According to CCSD(T)//ωB97X-D3(BJ), the gas-phase dissociation GeClI2 → GeClI + I (remark: not checked against measurements) has a bond dissociation energy at 0 K of 0.87 eV.

According to r2SCAN+rVV10, lone gold adatom on suspended monolayer 1H-WSe2 with one oxygen dopant replacing an Se atom of the upper face (remark: this method missed its lab check) has a binding energy (at its deepest site, against the free atom, positive if bound) of 0.94 eV, an energy relative to the free atom (at the transition state for passing through) of 3.15 eV, an energy relative to bulk Au (at its deepest site) of 2.87 eV, an energy relative to bulk Au (at the transition state for passing through) of 6.96 eV, an energy relative to an adatom on the pristine sheet (at its deepest site) of 0.01 eV and an energy relative to an adatom on the pristine sheet (at the transition state for passing through) of 4.10 eV.

At the CCSD(T)//ωB97X-D3(BJ) level, electron-impact ion-pair formation from gas-phase SnCl4 giving SnCl3⁺ and Cl⁻ (remark: not checked against measurements) shows a thermochemical threshold energy at 0 K of 8.71 eV.

At the RPBE level, HfIr3 (Pm-3m) (remark: not checked against measurements) shows a squared Drude plasma energy of 32.8 eV².

According to ωB97M-V//ωB97X-D3(BJ), gaseous StBu (name: tert-butanethiyl radical) has a S 3p share of the orbital emptied by vertical ionization of 92 %, a C 2p share of the orbital emptied by vertical ionization of 4 % and a root-mean-square radius of the orbital emptied by vertical ionization of 1.5 Å.

At the PBEsol level, HfO2 (polar orthorhombic, Pca2_1) co-doped with La on 3.12% and Sc on 3.12% of cation sites, with charge-compensating vacancies on 1.56% of the O sublattice (stress-free, one quasi-random Hf30LaScO63 cell, single domain, axis 1 the long one and 3 along the polarization as counted from fluorite) (remark: not checked against measurements) shows an elastic constant C44 of 87 GPa, an elastic constant C55 of 84 GPa and an elastic constant C66 of 119 GPa.

At the B2GP-PLYP-D3(BJ)//ωB97X-D3(BJ) level, the gas-phase dissociative ionization e⁻ + nBuNH2 → nPr⁺ (rearranged) + CH2NH2 + 2 e⁻ (parent molecule: butylamine) (remark: this method's mean absolute error is over its lab check's limit) shows a thermochemical threshold energy at 0 K of 10.51 eV.

At the rev-vdW-DF2 level, *CH2NHC → *CHNHC + *H over Ni(111) (remark: this method missed its lab check) shows an activation barrier from the adsorbed reactant of 0.72 eV.

According to BEEF-vdW on rescaled rev-vdW-DF2 geometries, W substituting for one Si atom in the outermost atomic layer of Si-terminated Mo3Si(110) (remark: the same calculation in rev-vdW-DF2 missed its lab check on pure metals) has a substitution energy (W taken from solid W, Si returned to solid Si) of 3.06 eV and a segregation energy (from the like site 3.2 Å deep, negative if this site is favored) of 0.95 eV.

According to harmonic transition-state theory on rev-vdW-DF2, the reaction SiH(CH3)2* → SiHCH3* + CH3* on Ru(0001) (remark: this method missed its lab check on barriers) has a log10 of the forward rate constant in s⁻¹ (200 °C) of 8.7, a log10 of the forward rate constant in s⁻¹ (300 °C) of 9.4 and a log10 of the forward rate constant in s⁻¹ (400 °C) of 9.9.

At the optB88-vdW//rev-vdW-DF2 level, Al(N(CH3)2)2(Me-amd) adsorbed on Al/Ir-terminated IrAl(110) (Me-amd: N,N'-dimethylacetamidinate) (remark: the same calculation in rev-vdW-DF2 missed its lab check on binding energies) shows a harmonic free energy of adsorption at 10 Pa (200 °C) of -1.06 eV, a harmonic free energy of adsorption at 10 Pa (300 °C) of -0.66 eV and a harmonic free energy of adsorption at 10 Pa (400 °C) of -0.27 eV.

At the RPBE//rev-vdW-DF2 level, the surface step NH3* + O* → NH2* + OH* on the Al/Co-terminated (110) face of CoAl (remark: not checked against measurements) shows a reaction energy (each species adsorbed separately) of 0.39 eV.

At the r²SCAN level, a Zn atom (bonded to 4 O; 3.52 Å from the defect) at an O vacancy holding one H (charge +1; as H on metal; the missing O was bonded to 2 In, 1 Ga and 1 Zn; nearest metals Ga at 2.0 Å, In at 2.0 Å, In at 2.5 Å, Zn at 2.8 Å and Zn at 3.5 Å) in amorphous InGaZnO4 of low density (4.75 g/cm³) (remark: not checked against measurements; a learned potential made the glass; without the cell's charged background, about 0.2 eV higher per unit of positive charge; with the core hole its sign may differ) shows an initial-state Zn 1s binding-energy shift (relative to its element's mean in the defect-free film) of 0.47 eV and an initial-state Zn 1s binding-energy shift (relative to the same atom without the defect) of 0.06 eV.

At the HSE06-D3(BJ)//r2SCAN+rVV10 level, the reaction N-H* + Ru(EtCp)2 → N-Ru(EtCp)* + EtCpH (Ru(EtCp)2 = bis(ethylcyclopentadienyl)ruthenium) at a full inhibitor layer of butylamine (bound by BuNH2 → C4H11N*; 1.7 per nm²) on non-crystalline Si3N4 with 4.3 surface NH2 and 4.3 surface NH per square nanometer (1.16 nm² cell) (remark: not checked against measurements; its edge-sharing tetrahedra may be unusually reactive; one patch of a glass that a learned potential made; the slab has a lower form) shows a reaction energy (from the separated reactants to the adsorbed products) of 1.11 eV and a reaction energy (from the separated reactants to the separated products) of 1.91 eV.

At the transition-state theory on r2SCAN+rVV10 (no better than guessing on published processes) level, the initial uptake of tetrakis(dimethylamido)hafnium after the inhibitor pyridine (100 Pa; a full layer wherever it stays) on bare TiN(100) versus amorphous HfO2 with 6.7 OH per nm² (precursor at 10 Pa) (remark: this method missed its lab check on sticking probabilities; first steps on ideal surfaces, not a film's selectivity; one patch of a glass that a learned potential made; this approach missed its lab check on selectivity; uptake on TiN(100) may be too low) shows a log10 of the uptake rate on TiN(100) over that on HfO2 (150 °C) of -70.9, a log10 of the uptake rate on TiN(100) over that on HfO2 (250 °C) of -59.5 and a log10 of the uptake rate on TiN(100) over that on HfO2 (350 °C) of -51.8.

According to B2GP-PLYP-D3(BJ)//ωB97X-D3(BJ), the gas-phase dissociative electron attachment e⁻ + Y(vinyl)Cl2 → Y(vinyl)Cl⁻ (rearranged) + Cl (remark: not checked against measurements) has a thermochemical threshold energy at 0 K of 4.34 eV.